DFT results

With HSE06 + spin-orbit coupling, we obtain for positive charge carriers (holes) in O$_{10}$Sn$_{4}$Ti (P$\bar{1}$) a thermopower S with 1e+18 carriers/cm³ at 600 K of 640 uV/K, a thermopower S with 1e+19 carriers/cm³ at 600 K of 442 uV/K, a thermopower S with 1e+20 carriers/cm³ at 600 K of 249 uV/K and a thermopower S with 1e+21 carriers/cm³ at 600 K of 94 uV/K.
Calculations on holes in Ge2S3 (Pnma) with HSE06 + spin-orbit coupling yield a thermopower S with 1e+18 carriers/cm³ at 600 K of 602 uV/K, a thermopower S with 1e+19 carriers/cm³ at 600 K of 404 uV/K, a thermopower S with 1e+20 carriers/cm³ at 600 K of 215 uV/K and a thermopower S with 1e+21 carriers/cm³ at 600 K of 63 uV/K.
Calculations on electrons in NH4BAsO4F (Cc) with r²SCAN + spin-orbit coupling yield a thermopower S with 1e+18 carriers/cm³ at 600 K of -530 uV/K, a thermopower S with 1e+19 carriers/cm³ at 600 K of -333 uV/K, a thermopower S with 1e+20 carriers/cm³ at 600 K of -152 uV/K and a thermopower S with 1e+21 carriers/cm³ at 600 K of -40 uV/K.
Calculations on negative charge carriers (e⁻) in alpha-cadmium chromate with r²SCAN + spin-orbit coupling yield a thermopower S with 1e+18 carriers/cm³ at 600 K of -762 uV/K, a thermopower S with 1e+19 carriers/cm³ at 600 K of -564 uV/K, a thermopower S with 1e+20 carriers/cm³ at 600 K of -367 uV/K and a thermopower S with 1e+21 carriers/cm³ at 600 K of -185 uV/K.
With r²SCAN + spin-orbit coupling, we obtain for negative charge carriers (e⁻) in Ag$_{3}$PSe$_{4}$ (Pmn2$_{1}$) (remark: The undoped crystal's own electrons and holes change the coefficient by 10 μV/K or more up to 10¹⁸ per cm³ at 900 K, and the second set's often at heavier doping and lower temperature too. Those values hang on the gap, and on giving electrons and holes the same relaxation time. r2SCAN usually makes a gap too narrow. HSE06 gives these bands a gap of 1.40 eV) a thermopower S with 1e+18 carriers/cm³ at 600 K of -375 uV/K, a thermopower S with 1e+19 carriers/cm³ at 600 K of -190 uV/K and a thermopower S with 1e+20 carriers/cm³ at 600 K of -80 uV/K.
Calculations on electrons in Cs3CdBr5 (I4/mcm) with HSE06 + spin-orbit coupling yield a thermopower S with 1e+18 carriers/cm³ at 600 K of -482 uV/K, a thermopower S with 1e+19 carriers/cm³ at 600 K of -288 uV/K and a thermopower S with 1e+20 carriers/cm³ at 600 K of -117 uV/K.
With r²SCAN + spin-orbit coupling, we obtain for positive charge carriers (holes) in AuBaLaSe$_{2}$Te (Cmcm) a thermopower S with 1e+18 carriers/cm³ at 600 K of 584 uV/K, a thermopower S with 1e+19 carriers/cm³ at 600 K of 387 uV/K, a thermopower S with 1e+20 carriers/cm³ at 600 K of 198 uV/K and a thermopower S with 1e+21 carriers/cm³ at 600 K of 62 uV/K.
Calculations on positive charge carriers (holes) in LaOS (Cmce) with r²SCAN + spin-orbit coupling yield a thermopower S with 1e+18 carriers/cm³ at 600 K of 621 uV/K, a thermopower S with 1e+19 carriers/cm³ at 600 K of 423 uV/K, a thermopower S with 1e+20 carriers/cm³ at 600 K of 225 uV/K and a thermopower S with 1e+21 carriers/cm³ at 600 K of 52 uV/K.